With r²SCAN+rVV10//rev-vdW-DF2, we obtain for H2O* → OH* + H* on acac-precovered Ru(10-15) (1.8 acac/nm²) (1.69 nm² cell, acac: acetylacetonate) (remark: the same calculation in rev-vdW-DF2 missed its lab check on clean surfaces' barriers; the barrier may be far too high, as the path may not begin at the reactant's lowest pose) an activation energy from the adsorbed reactant of 1.23 eV and a reverse barrier height, Eb,rev, from products at infinite separation on the surface of 1.78 eV. Calculations on an O atom (bonded to 1 In, 1 Ga and 2 Zn at 1.87 to 2.21 Å) in amorphous In-Ga-Zn oxide (In:Ga:Zn = 2:1:2) (defect-free, quenched sample 2) with HSE06 on r²SCAN geometries (remark: such values missed their lab check; a learned potential made the glass) yield a ¹⁷O NMR quadrupolar coupling parameter C_Q of 2.80 MHz. With r2SCAN, we obtain for an O atom (bonded to 1 In, 1 Ga and 1 Zn; 2.91 Å from the defect) at an O vacancy (charge 0; the missing O was bonded to 3 In; nearest metals In at 1.6 Å, In at 2.0 Å, In at 2.2 Å, Ga at 3.0 Å and Zn at 3.2 Å) in amorphous In-Ga-Zn oxide (In:Ga:Zn = 4:2:3) (remark: not checked against measurements; a learned potential made the glass; with the core hole its sign may differ) an O 1s binding energy shift in the initial-state approximation, relative to the O mean in the pristine film of 0.01 eV and a defect-induced initial-state shift in the O 1s binding energy of the same atom of 0.08 eV. With ωB97M-V//ωB97X-D3(BJ), we obtain for the gas-phase dissociation LaCl2(NEtMe)⁻ → LaCl(NEtMe) + Cl⁻ (remark: not checked against measurements) an energy change on dissociation at 0 K of 2.78 eV. Calculations on Nb2CS MAX phase (P63/mmc, No. 194) (r2SCAN structure) with r²SCAN+SOC yield a ρ₀λ product along a (constant mean free path approximation) of 9.11 ×10⁻¹⁶ Ω m², a ρλ along the c axis at constant λ of 29.8 ×10⁻¹⁶ Ω m² and a resistivity × mean free path (constant MFP, based on direction-averaged conductivity) of 11.9 ×10⁻¹⁶ Ω m². With HSE06 + Boltzmann transport with a constant mean free path, we obtain for Re2N (P63/mmc, No. 194) (r2SCAN structure) (remark: the same calculation in r2SCAN missed its lab check) a Hall carrier concentration nH at 295 K (from the magnitude of the mean RH) of 3.07 ×10²² cm⁻³ and a Hall mobility at 295 K normalized to a 1 nm mean free path of 1.81 cm² V⁻¹ s⁻¹. With ωB97X-D3(BJ), we obtain for gaseous ZnMe2(NH3)⁺ (doublet, cation of: amminedimethylzinc) a shortest centre–ligand Zn–C bond distance of 1.954 Å, a longest Zn(center)–C(ligand) distance of 2.232 Å, a Zn–N interatomic distance of 2.044 Å, a θ_C-Zn-C of 104 deg, a smallest C–Zn–N valence angle of 106 deg and a largest C–Zn–N bond angle of 150 deg. Calculations on Cl(i) diffusion in Mo3Al (Pm-3n, No. 223) (at the highest saddle for diffusion in three dimensions, Cl next to 1 Al and 3 Mo) with r2SCAN yield a lower Cl vibrational frequency ħω normal to the jump path in a rigid host lattice of 47 meV and a vibrational quantum of Cl for the higher of two modes orthogonal to the reaction coordinate (rigid host) of 63 meV. Calculations on the etch step (*O)Si(OH)3 + H2O(g) → *OH + Si(OH)4(g) (H2O breaking the last Si-O back bond; once the site has reacted with 2 H2O) on hydroxylated α-cristobalite SiO2(101) (4.9 OH/nm², single silanols) (1.63 nm² cell) with HSE06-D3(BJ)//r²SCAN+rVV10 (remark: not checked against measurements) yield a reactant adsorption energy (negative if bound) of -0.78 eV, an energy of the separated products relative to the separated reactants of 0.80 eV, a net energy change from separated reactants to separated products at the best site located of 0.70 eV, a final-state energy relative to the separated reactants (products still adsorbed) of -0.31 eV and a desorption energy of the gas-phase product of 1.11 eV. With rev-vdW-DF2, we obtain for one titanium atom incorporated on the silicon sublattice of ScSi at 5.4 Å below the scandium-terminated (010) face (axes c < a < b) (remark: this method missed its lab check on pure metals; run without spin, though it may be magnetic) a Ti-for-Si substitution energy vs. solid titanium and silicon of 3.12 eV. With HSE06-D3(BJ)//r²SCAN+rVV10, we obtain for the reaction O-[C6H15Si]* + MoO2Cl2 → O-MoOCl2(O[C6H15Si])* at a full inhibitor layer of butyl(dimethylamino)dimethylsilane (bound by SiMe2(nBu)(NMe2) + H* → SiC6H15* + C2H7N; 2.7 per nm²) on amorphous Al2O3 with 7.2 OH per nm² (1.11 nm² cell) (remark: not checked against measurements; a higher saddle may lie on the way; an unconfirmed saddle; one patch of a glass that a learned potential made; the slab has a lower form) a ΔE‡ relative to the separated reactants of 0.65 eV and a transition-state energy relative to the adsorbed state of 1.21 eV. With detailed balance with unit sticking on r²SCAN+rVV10//rev-vdW-DF2, we obtain for adsorbed Al(CH3)Cl2 on the Al-terminated γ-TiAl(110) surface (remark: the same calculation in rev-vdW-DF2 missed its lab check on binding energies; the slab's lower magnetic state isn't used) a common logarithm of the desorption rate coefficient k_des in s⁻¹ at 200 °C of -2.0, a common logarithm of the desorption rate coefficient k_des in s⁻¹ at 300 °C of 1.3 and a common logarithm of the desorption rate coefficient k_des in s⁻¹ at 400 °C of 3.6. Calculations on the reaction H2(g) + Cl* → H* + HCl(g) (exchange with a surface group; the two bonds swap partners) at a surface Ge atom on Cl/Ge(111) (1.25 nm² cell) with transition-state theory on HSE06-D3(BJ)//r²SCAN+rVV10 with a CCSD(T) cluster correction (remark: not checked against measurements) yield a base-10 logarithm of the per-site rate (s⁻¹, per free site) of barrier crossing from the gas at 1 Torr and 300 °C of -16.6, a base-10 logarithm of the per-site rate (s⁻¹, per free site) of barrier crossing from the gas at 1 Torr and 400 °C of -13.5 and a base-10 logarithm of the per-site rate (s⁻¹, per free site) of barrier crossing from the gas at 1 Torr and 500 °C of -11.3. With r²SCAN+rVV10, we obtain for wurtzite GaN with Mg on 12.5% of the cation sites and Ge on 12.5% of the cation sites (stress-free, one quasi-random Ga36Mg6Ge6N48 cell) (remark: not checked against measurements) a longitudinal sound velocity v33^D of 8.04 km/s. With RPBE on r²SCAN geometries, we obtain for Si on Mo's site in MoN (Pnma) (remark: not checked against measurements; the perfect host can distort, which makes this less sure; may not be converged with the cell's size) a Si impurity formation energy, referenced to bulk Si and bulk Mo of 1.70 eV. Calculations on HfCp(NMe2)3 adsorbed on W(110), with half a layer of O in threefold hollows (2×1) (coverage 0.88 per nm², reacted: split into HfC9H17N2 (on O and W) and C2H6N (on W), 1 Hf-N bond opened) with r²SCAN+rVV10 (remark: not checked against measurements; other products may be lower) yield a reactive chemisorption energy, gas-phase reference (negative = exothermic) of -2.56 eV. Calculations on a Co interstitial defect in dimolybdenum nitride (I41/amd, No. 141) with PBEsol on r²SCAN geometries (remark: not checked against measurements; the host's order may not be its lowest; the perfect host can distort, which makes this less sure; a lower, rearranged form of the interstitial may be missing) yield a heat of solution of Co from bulk cobalt of 2.51 eV. With r2SCAN, we obtain for substitutional Ga in cubic diamond (carbon) (charge -1) a radial distance R of the 4 nearest C atoms from Ga of 1.78 Å and a harmonic gallium–carbon stretch constant for the 4 closest carbon atoms of 26.1 eV/Å². With HSE06 on r²SCAN geometries, we obtain for an O atom (bonded to 1 In, 1 Ga and 1 Zn; 2.37 Å from the defect) at interstitial H (charge -1; as a hydroxyl; nearest metals Zn at 2.4 Å, Ga at 2.6 Å, In at 2.6 Å, In at 2.7 Å and Ga at 2.9 Å) in amorphous InGaZnO4 of low density (5.24 g/cm³) (remark: such values missed their lab check; a learned potential made the glass; metals trap two of the electrons, and in HSE06 such forms are almost never as stable as charge +1) a ¹⁷O NMR quadrupolar coupling parameter C_Q of 5.20 MHz. With r2SCAN, we obtain for a substitutional Cd impurity at the Si site in 4H-carborundum (in its lowest form at each charge) (remark: not checked against measurements) a ΔV_rel (q = -2, EF = EV) of 11.7 Å³, a ΔV_rel (q = -2, EF = EC) of 11.0 Å³, a linear strain dependence of the formation energy under in-plane biaxial tension on (001), defect charge -2, Fermi level pinned at the valence band edge of -232 meV/% and a strain coefficient of the formation energy for uniaxial stress along [100], tension positive, charge state q = -2, EF = VBM of -93 meV/%. Calculations on ZrCl3⁻ formation through loss of neutral OAc in DEA to gaseous ZrCl3(OAc) with ωB97M-V//ωB97X-D3(BJ) (remark: not checked against measurements; a ground state's spin is unsure) yield a thermochemical threshold Eth(0 K) of 3.94 eV. With rev-vdW-DF2, we obtain for the Pd(100) slab with a single In-for-Pd substitution at 3.9 Å depth (remark: this method missed its lab check on pure metals) a substitution energy E_sub with InH3 gas minus 3/2 H2 as the In reservoir and solid Pd as the Pd reservoir of -4.02 eV. With rev-vdW-DF2, we obtain for Nb7P4 (C2/m, No. 12) (remark: not checked against measurements) a formation free energy at 200 °C with harmonic phonons, referenced to solid Nb and black phosphorus of -0.869 eV per atom, a formation free energy at 300 °C with harmonic phonons, referenced to solid Nb and black phosphorus of -0.863 eV per atom and a formation free energy at 400 °C with harmonic phonons, referenced to solid Nb and black phosphorus of -0.857 eV per atom. Calculations on Ta3Be2 (P4/mbm) with r²SCAN+SOC + Boltzmann transport (remark: the same calculation in r2SCAN missed its lab check; the phonons aren't converged; the mean free path is too short for Boltzmann transport to be reliable) yield a phonon-limited electron mean free path at 295 K along the a axis, calculated as ρλ divided by the phonon-limited resistivity of 2.78 nm, an electron mean free path in the c direction at 295 K, as the ρλ product over the electron-phonon resistivity of 2.97 nm, an electron mean free path along [100], weighted by contribution to the current, at 295 K of 3.00 nm and a c-axis electron mean free path at 295 K (current-weighted average) of 3.34 nm. With r²SCAN-D4//ωB97X-D3(BJ), we obtain for the gas-phase dissociative ionization e⁻ + SiCl2(OEt) → SiCl2⁺ + OEt + 2 e⁻ (remark: not checked against measurements; a structure keeps a stray imaginary mode) a thermochemical threshold Eth(0 K) of 12.43 eV. Calculations on Cd-site Ag at the (111) ISF in cadmium(II) telluride (F-43m, No. 216) (charge -1) with r2SCAN yield a Q_Bader(Ag), site nearest the fault plane of 0.16 e, a nearest-neighbor distance of Ag on the site nearest the fault plane of 2.795 Å, a Q_Bader(Ag), far from the fault of 0.16 e and a shortest interatomic distance to Ag at a site far from the fault of 2.791 Å. Calculations on Nb5Te4 (I4/m, No. 87) (r2SCAN structure) with r2SCAN yield a Sharvin conductance per unit area through the (001) plane of 0.402 ×10¹⁵ S/m², a Sharvin conductance per unit area through the (100) plane of 0.272 ×10¹⁵ S/m², a Sharvin conductance per unit area through the (110) plane of 0.273 ×10¹⁵ S/m², a Sharvin conductance per unit area through the (101) plane of 0.387 ×10¹⁵ S/m² and a Sharvin conductance per unit area through the (111) plane of 0.375 ×10¹⁵ S/m². With ωB97M(2)//PBE0-D3(BJ), we obtain for the gas-phase reaction Lu(NEt2)3 → LuH(NEt2)2 + EtN=CHMe (remark: not checked against measurements; the saddle lies below the separated products) a ΔH^‡(298 K), single step of 84.2 kJ mol⁻¹. With transition-state theory on rev-vdW-DF2//r²SCAN+rVV10 (no better than guessing on published processes), we obtain for the initial uptake of methoxo(methyl)bis(methylcyclopentadienyl)hafnium with no inhibitor on bare Cu(111) versus amorphous Al2O3 with 7.2 OH per nm² (precursor at 10 Pa) (remark: this method missed its lab check on sticking probabilities; first steps on ideal surfaces, not a film's selectivity; one patch of a glass that a learned potential made; the limits are for a further step that takes 1 s or no time; the slab has a lower form; this approach missed its lab check on selectivity; uptake on Cu(111) may be too high) a lower limit of log_10[R_uptake(Cu(111))/R_uptake(Al2O3)] at 150 °C of -8.4, a lower limit of log_10[R_uptake(Cu(111))/R_uptake(Al2O3)] at 250 °C of -6.4, a lower limit of log_10[R_uptake(Cu(111))/R_uptake(Al2O3)] at 350 °C of -5.1, an upper estimate of log10 of the uptake rate on Cu(111) relative to Al2O3 at 150 °C of -0.2, an upper estimate of log10 of the uptake rate on Cu(111) relative to Al2O3 at 250 °C of 0.3 and an upper estimate of log10 of the uptake rate on Cu(111) relative to Al2O3 at 350 °C of 0.5. Calculations on the metal atom (of those within 4 Å) whose 1s level changes most at interstitial H (charge +1) in amorphous In-Ga-Zn oxide (In:Ga:Zn = 3:1:2) with r2SCAN (remark: such values missed their lab check; a learned potential made the glass; some sites aren't minima in HSE06; some sites include a lasting rearrangement of the glass) yield a magnitude of the ⁷¹Ga quadrupole coupling constant C_Q, averaged over 6 sites where the metal is Ga of 16.6 MHz, a ⁷¹Ga QCC magnitude (C_Q), min. of 6 sites where the metal is Ga of 8.3 MHz, a max abs(C_Q) of ⁷¹Ga for 6 sites with Ga as that atom of 26.6 MHz and a 1σ dispersion of the absolute quadrupole coupling constant C_Q of gallium-71 over 6 sites occupied by gallium of 7.3 MHz. With LDA, we obtain for wurtzite AlN doped with Ca on 18.8% of cation sites and charge-compensated by vacancies on 6.25% of the N sites (stress-free, one quasi-random Al39Ca9N45 cell, single domain) (remark: not checked against measurements) a stress-form piezoelectric constant (e33) of 1.23 C/m², a stress-form piezoelectric constant (e31) of -0.48 C/m², a stress-form piezoelectric constant (e15) of -0.32 C/m² and a piezoelectric modulus e31,f of a laterally clamped film of -1.08 C/m². Calculations on the gas-phase reaction S(OH)2 → S(OH) + OH with a collision-limit estimate on PBE0-D3(BJ) (remark: not checked against measurements) yield a log10 of an upper bound on the high-pressure rate constant in s⁻¹ at 200 °C of -15.3, a log10 of an upper bound on the high-pressure rate constant in s⁻¹ at 300 °C of -9.5 and a log10 of an upper bound on the high-pressure rate constant in s⁻¹ at 400 °C of -5.4.